Within optB88-vdW, Ta5C3Sb2 (R-3m) is found to have a density of states within about 0.2 eV of the Fermi energy of 0.534 states/eV per atom.